DFT results

We ran DFT (PBEsol) on the band of the bend of SiH bonded to two Si and Sn (the higher in wavenumber of 2 such; one mode per cell) at the reacting site after the step H* + H* → H2(g) (at neighbouring atoms of two dimers in one row (Si-H and Sn-H)) on H-covered Si(001)-2×1 (2.4 nm² cell) (remark: not checked against measurements; the product may have lower forms; rough, from few k-points) and found that its integrated IR absorption intensity per cell, summed over both in-plane polarisations is 380 km/mol.
We ran DFT (PBEsol) on the band of the wag of NH2 bonded to Hf and Si (the 2nd highest in wavenumber of 3 such; one mode per cell) at the reacting site before the step N-H* + N-HfCl3* → (N)2HfCl2* + HCl (earlier: HfCl4 binds at N-H and loses Cl as HCl) on β-Si3N4(0001) (NH2: 6.0 nm⁻², NH: 6.0 nm⁻²) (1.5 nm² surface cell) (remark: not checked against measurements; rough, from few k-points) and found that its integrated IR absorption intensity per cell, summed over both in-plane polarisations is 510 km/mol.